| Crystal | Symmetry | System | Functional | Remark | Defect formation energy [eV] |
|---|---|---|---|---|---|
| MgPtPdAg | Pmmm, orthorhombic | neutral Pd-on-Pt antisite, 32-atom cell, from the pure elements | r²SCAN+D3(BJ) | - | 0.10 |
| Ti2WCu | P4/mmm, tetragonal | neutral vacant W site, 32-atom cell, from the pure elements | HSE06 | doubtful: it includes the strain energy of another functional's geometry | 2.05 |
| NbTi3O8 | Cm | neutral O vacancy (site 6 of 8), 36-atom cell, from the pure elements | MACE-MPA-0 (machine-learned potential) | - | 5.26 |
| In7GaPAs7 | P1 | neutral In vacancy (site 3 of 7), 32-atom cell, from the pure elements | LDA | doubtful: it includes the strain energy of another functional's geometry | 3.40 |
| Ti3Ta3Ge4 | C2 | neutral Ge-on-Ta antisite (6-fold site), 30-atom cell, from the pure elements | r²SCAN+SOC | doubtful: it includes the strain energy of another functional's geometry | 3.44 |
| CuI3 | P-1, triclinic | neutral I-on-Cu antisite, 32-atom cell, Cu-rich | PBEsol | - | 1.15 |
| Sc6C2PSe3 | P-1, triclinic | neutral vacant C site, 36-atom cell, from the pure elements | SevenNet-l3i5 (machine-learned potential) | - | 1.26 |
| NbCoP | P31m, trigonal | neutral vacant Co site, 27-atom cell, from the pure elements | r²SCAN | - | 1.03 |